DFT-r2SCAN run on YZr2N3 (I4/mmm), Cr at infinite dilution finished: solution energy of Cr relative to its pure element = 0.41 eV, chromium solution energy E_sol at saturation = 0.66 eV, V(cell with one Cr solute) − V(pristine cell) = -10.3 Å³
DFT-r2SCAN run on beta-Ta2N, Cr at infinite dilution finished: solution energy of Cr relative to its pure element = 1.03 eV, chromium solution energy E_sol at saturation = 1.03 eV, V(cell with one Cr solute) − V(pristine cell) = -3.1 Å³
DFT-r2SCAN run on Ti3GaC2 (P63/mmc), Cr at infinite dilution finished: solution energy of Cr relative to its pure element = 0.09 eV, chromium solution energy E_sol at saturation = 0.34 eV, V(cell with one Cr solute) − V(pristine cell) = -3.9 Å³
DFT (LDA) run on Ti5N2 (C2/c), Cr at infinite dilution finished: solution energy of Cr relative to its pure element = 0.88 eV, chromium solution energy E_sol at saturation = 1.05 eV, V(cell with one Cr solute) − V(pristine cell) = -4.7 Å³
DFT-r2SCAN run on YZr5N4 (C2/m), dilute Cr solute finished: solution energy of Cr relative to its pure element = 1.75 eV, chromium solution energy E_sol at saturation = 1.75 eV, V(cell with one Cr solute) − V(pristine cell) = -4.9 Å³
DFT-r2SCAN run on ScZr3N (Pm-3m), Cr at infinite dilution finished: solution energy of Cr relative to its pure element = 0.38 eV, chromium solution energy E_sol at saturation = 0.38 eV, V(cell with one Cr solute) − V(pristine cell) = -5.3 Å³
DFT-r2SCAN run on Ga2Ti5N3 (R-3m), Cr at infinite dilution finished: solution energy of Cr relative to its pure element = 0.36 eV, chromium solution energy E_sol at saturation = 0.49 eV, V(cell with one Cr solute) − V(pristine cell) = -2.6 Å³